Crystal	Symmetry	Functional	Result
ScInSe2	R3m	DFT-r2SCAN	formation energy -1.36 eV per atom
Rb7KH2Cl2Br4	Cm	DFT-HSE06	energy of mixing from K4HClBr2 and Rb4HClBr2 in the P2/m structure 2.603 meV/atom